First-principles data

MgMoRu2 [P4/mmm]
functional: r2SCAN
average Bader charge of Mg: 1.58 e
average Bader charge of Mo: 0.78 e
average Bader charge of Ru: -1.18 e

Al3TiN4 [Pm-3m]
functional: r2SCAN
bare plasma frequency ω_pl: 4.57 eV
Fermi velocity v_F (rms): 6.46 ×10⁵ m/s
interconnect figure of merit ρλ: 15.2 ×10⁻¹⁶ Ω m²
charge-current spin polarization P_j: 8 %